DFT results

A Zn atom (bonded to 4 O; 3.43 Å from the defect) at an O vacancy holding two H (charge 0; as two H on metals; the missing O was bonded to 1 In and 2 Ga; nearest metals Ga at 1.6 Å, In at 2.2 Å, Ga at 2.5 Å, Zn at 2.9 Å and Ga at 3.6 Å) in low-density amorphous InGaZnO₄ (5.53 g/cm³) was studied in r2SCAN (remark: such values missed their lab check; a learned potential made the glass), where its ⁶⁷Zn quadrupolar coupling constant C_Q equals 14.5 MHz and its asymmetry η_Q of the quadrupole coupling tensor equals 0.51.
Within HSE06 on r2SCAN geometries, a Zn atom (bonded to 4 O; 3.44 Å from the defect) at an O vacancy holding one H (charge +1; as H on metal; the missing O was bonded to 3 Ga and 1 Zn; nearest metals Ga at 1.8 Å, Ga at 2.2 Å, Ga at 2.3 Å, Zn at 2.3 Å and Ga at 2.9 Å) in amorphous In-Ga-Zn-O (In:Ga:Zn = 1:3:2) (remark: such values missed their lab check; a learned potential made the glass) is found to have a ⁶⁷Zn quadrupolar coupling constant C_Q of 43.2 MHz.
A Zn atom (neighbours O at 1.91, 1.96 and 2.02 Å; H at 1.65 Å; nearest metal Zn at 3.01 Å; 1.65 Å from the defect) at an O vacancy holding two H (charge 0; as two H on metals; the missing O was bonded to 4 Zn; nearest metals Zn at 1.9 Å, Zn at 2.0 Å, Zn at 2.1 Å, Zn at 2.1 Å and Zn at 3.7 Å) in amorphous In-Ga-Zn oxide (In:Ga:Zn = 1:1:4) was studied in r2SCAN (remark: such values missed their lab check; a learned potential made the glass; includes a lasting rearrangement of the glass), where its ⁶⁷Zn quadrupolar coupling constant C_Q equals -13.3 MHz and its asymmetry η_Q of the quadrupole coupling tensor equals 0.34.
Within LAK on r2SCAN geometries, a Zn atom (neighbours O at 2.01, 2.04, 2.05 and 2.33 Å; H at 1.64 Å; nearest metal Zn at 2.67 Å; 1.64 Å from the defect) at interstitial H (charge -1; as H on metal; nearest metals Zn at 1.6 Å, Zn at 1.7 Å, Zn at 2.7 Å, Zn at 3.0 Å and Zn at 3.0 Å) in amorphous In-Ga-Zn-O (In:Ga:Zn = 1:3:6) (remark: such values missed their lab check; a learned potential made the glass; usually not the lowest form at this charge; the sign means little, as η is near 1) is found to have a ⁶⁷Zn quadrupolar coupling constant C_Q of -20.2 MHz and an asymmetry η_Q of the quadrupole coupling tensor of 0.90.
A Zn atom (bonded to 3 O at 1.82 to 2.04 Å) in amorphous In-Ga-Zn-O (In:Ga:Zn = 1:1:2) (undefected host, quenched structure no. 4) was studied in r2SCAN (remark: such values missed their lab check; a learned potential made the glass), where its ⁶⁷Zn quadrupolar coupling constant C_Q equals 47.6 MHz and its asymmetry η_Q of the quadrupole coupling tensor equals 0.84.
Within LAK on r2SCAN geometries, a Zn atom (neighbours O at 1.95, 2.00 and 2.01 Å; H at 1.65 Å; nearest metal Zn at 3.02 Å; 1.65 Å from the defect) at an O vacancy holding one H (charge -1; as H on metal; the missing O was bonded to 1 In, 1 Ga and 2 Zn; nearest metals In at 1.8 Å, Zn at 2.0 Å, Zn at 2.3 Å, Ga at 2.7 Å and Ga at 3.5 Å) in amorphous In-Ga-Zn-O (In:Ga:Zn = 2:1:1) (remark: such values missed their lab check; a learned potential made the glass; it may ionize in a larger cell; metals trap two of the electrons, and in HSE06 such forms are almost never as stable as charge +1) is found to have a ⁶⁷Zn quadrupolar coupling constant C_Q of 19.9 MHz and an asymmetry η_Q of the quadrupole coupling tensor of 0.66.